Computed values

the reaction Co(CH2CHCH2)(CO)* → Co(CO)* + CH2CHCH2* on Co(0001) by harmonic transition-state theory on r2SCAN+rVV10//rev-vdW-DF2 (remark: the same calculation in rev-vdW-DF2 missed its lab check on barriers; a ligand is bound by another atom than usual; DFT didn't follow the whole path) -> log₁₀(k_−1/s⁻¹), reverse step, per site with θ = 1 for each reacting adsorbate, T = 300 °C 4.8
reaction Ru(cod)(CO)3* → Ru(CO)3* + cod* on Ru(0001), cod: 1,5-cyclooctadiene by harmonic transition-state theory on RPBE//rev-vdW-DF2 (remark: a ligand is bound by another atom than usual) -> log₁₀(k_−1/s⁻¹), reverse step, per site with θ = 1 for each reacting adsorbate, T = 300 °C -6.0
the reaction MoBr4* + SiI3* → MoBr3* + SiBrI3* on Si-terminated hexagonal MoSi2(10-11) by harmonic transition-state theory on RPBE//rev-vdW-DF2 (remark: the surface itself rearranges; close to its periodic image, so may depend on the cell's size; the path's real top is probably higher; only an estimate, as no saddle converged; further bonds break past the saddle) -> log₁₀(k_−1/s⁻¹), reverse step, per site with θ = 1 for each reacting adsorbate, T = 300 °C 7.0
reaction Ni(tmeda)(C2H5)Cl* → Ni(tmeda)Cl* + C2H5* on Al-terminated Ni2Al3(10-11), tmeda: tetramethylethylenediamine by harmonic transition-state theory on optB88-vdW//rev-vdW-DF2 (remark: the same calculation in rev-vdW-DF2 missed its lab check on barriers) -> log₁₀(k_−1/s⁻¹), reverse step, per site with θ = 1 for each reacting adsorbate, T = 300 °C -3.8